DFT results

Task: estimate the GAM result for a (010)-oriented surface of strontium copper oxide Sr₃Cu₂O₅ in Immm (film 7.8 angstroms in thickness) (remark: doubtful: the gap is so narrow that the bands may be crossed or inverted).
Answer: theoretical minimum vertical band gap 0.065 eV

Q: What does r²SCAN+rVV10 give for the zinc chromium gallium selenide Zn₂Cr₃GaSe₈ in R-3m (remark: not the ground state)?
A: The theoretical maximum gap around the Fermi energy is 0.532 eV and the theoretical occupied-unoccupied gap is 0.532 eV.

Task: estimate the DFT-HSE06 result for Rb₂TeN₂ in C2/c.
Answer: theoretical maximum gap around the Fermi energy 2.647 eV and theoretical occupied-unoccupied gap 2.647 eV

Q: What does DFT-PBEsol give for intermetallic PdCu₅(100) in Cmmm (film 3.7 angstroms in thickness)?
A: The vacuum work function is 4.92 eV.